DFT results

DFT-HSE06 gives monoclinic K₂Hg₂SO₃Cl₄ (P2₁/m) a computed Eg (direct) of 3.92 eV, a computed band gap including spin-orbit coupling of 3.49 eV and a computed SOC-corrected minimum direct gap of 3.93 eV.